## hydroxylated w-ZnO(0001) with a bridging OH coverage of 5.6 nm⁻², O atom (bonded to C, and to Zn of the surface; accepting an H bond from O) of intact adsorbed HCOOH, at a coverage of 0.92/nm²
r2SCAN ΔSCF on r2SCAN+rVV10 geometries results
remark: the slab has an unscreened polarization field; at best metastable, as a reacted form is lower; a bond of the surface opens
final-state contribution to the O 1s core-level shift relative to the substrate peak: 1.31 eV

## amorphous Al2O3/amorphous InGaZnO4 heterostructure, O atom (bonded to 2 Al at 1.70 to 1.77 Å with an angle of 133°; 2.2 Å from the defect's centre; 2.2 Å into the amorphous Al2O3 from the interface) at an O vacancy (charge 0; 0.4 Å into the amorphous Al2O3 from the interface) in a stack
PBEsol ΔSCF on HSE06 geometries results
remark: atoms' shifts narrowly missed their lab check; one small model of the interface; includes a wider rearrangement of the stack
final-state term in ΔEB(O 1s), taking the interior mean of the defect-free amorphous Al2O3 as zero: -0.48 eV

## HfO2-on-SiO2 dielectric stack on the (110) surface of silicon, O atom (bonded to 3 Hf at 1.97 to 2.66 Å; 2.8 Å from the defect's centre; 2.5 Å into the amorphous HfO2 from the SiO2/HfO2 interface nearest the channel's upper face) at an O vacancy (charge 0; 2.9 Å into the amorphous HfO2 from the SiO2/HfO2 interface nearest the channel's upper face) in a stack
PBEsol ΔSCF on HSE06 geometries results
remark: atoms' shifts narrowly missed their lab check; one small model of the interface
O 1s ΔBE, final-state part (with defect minus without, same atom): -0.14 eV